DFT results

Hf2CoPt [P2_1/m]; MACE-MPA-0 (machine-learned potential); elastic Debye temperature 231.0 K
CoVSe3 [P21/m]; MACE-MPA-0 (machine-learned potential); elastic Debye temperature 290.1 K